Computed values

[MACE-MPA-0+D3(BJ) (machine-learned potential)] BiPSTe2 (R3m, no. 160): volume = 28.0 Å³/atom